Simulation summary

When La3Tl (Pm-3m, No. 221) (biaxially strained by -2.4% in the (001) plane) is calculated with DFT (LDA), the average DOS within approximately ±0.2 eV of the Fermi level is 1.366 states/eV per atom and the average electron speed at the Fermi level is 2.693 10⁵ m/s. When stannite Cu2CoSiS4 is calculated with DFT-PBEsol (remark: not the ground state), the average DOS within approximately ±0.2 eV of the Fermi level is 0.395 states/eV per atom, the near-EF spin polarization is -76.16 % and the largest local spin magnetic moment μ_spin is 2.056 μ_B. When 1T-vanadium disulfide (P-3m1, No. 164) (with the lattice vectors of VSe2) is calculated with PBE+D3(BJ), the average DOS within approximately ±0.2 eV of the Fermi level is 0.499 states/eV per atom, the average electron speed at the Fermi level is 2.556 10⁵ m/s, the near-EF spin polarization is 8.46 %, the largest local spin magnetic moment μ_spin is 0.781 μ_B, the free-carrier plasma energy averaged over all directions is 2.321 eV and the Drude ħω_p (ab-plane component) is 2.768 eV. When GaNbCGe (P3m1) (at 1.5 GPa) is calculated with DFT-PBEsol, the average DOS within approximately ±0.2 eV of the Fermi level is 0.425 states/eV per atom. When CaPb2 (P63/mmc, No. 194) is calculated with DFT (LDA), the average DOS within approximately ±0.2 eV of the Fermi level is 0.432 states/eV per atom. We ran PW91 on silicon carbide (Cm, No. 8) and found that its average DOS within approximately ±0.2 eV of the Fermi level is 0.147 states/eV per atom. When ZrWGa6 (C2/m, No. 12) (biaxially strained by -1% in the (010) plane) is calculated with vdW-DF-cx, the average DOS within approximately ±0.2 eV of the Fermi level is 0.381 states/eV per atom. When Fe2Pt3Ni3 (P4mm, No. 99) (biaxially strained by -0.75% in the (001) plane) is calculated with DFT-PBEsol, the average DOS within approximately ±0.2 eV of the Fermi level is 0.910 states/eV per atom, the near-EF spin polarization is -56.54 %, the largest local spin magnetic moment μ_spin is 3.014 μ_B, the strain energy is 1.391 meV per atom and the ⟨σ∥⟩ (tension positive) is -2.331 GPa. When TaRuC2 (P4/mmm, No. 123) is calculated with DFT (LDA), the average DOS within approximately ±0.2 eV of the Fermi level is 0.814 states/eV per atom, the average electron speed at the Fermi level is 2.474 10⁵ m/s and the largest local spin magnetic moment μ_spin is 0.000 μ_B. When ordered In0.75Ga0.25Sb (P3m1, No. 156) is calculated with TPSS (remark: doubtful), the average DOS within approximately ±0.2 eV of the Fermi level is 0.026 states/eV per atom. When NbRu (R-3m, No. 166) is calculated with DFT (r2SCAN), the average DOS within approximately ±0.2 eV of the Fermi level is 1.175 states/eV per atom and the average electron speed at the Fermi level is 4.455 10⁵ m/s. We ran AM05 on V2WC3 (I4/mmm, No. 139) (with the lattice vectors of Ta2WC3) and found that its average DOS within approximately ±0.2 eV of the Fermi level is 0.632 states/eV per atom.